First-principles data

formula  space group  theory  density of states within about 0.4 eV of the Fermi level [states/eV per atom]
NiIr₃  Pmmm  PBEsol  1.142